Compound & Case & Functional & Remark & E$_{ads}$ of Si vs. bulk Si, negative if exothermic [eV] \\
\hline
atomic Si on the ferromagnetic Ni(100) surface & silicon in the energetically favored site, area density 1.8 nm⁻² & RPBE on rescaled rev-vdW-DF2 geometries & the same calculation in rev-vdW-DF2 missed its lab check on pure metals & -1.11 \\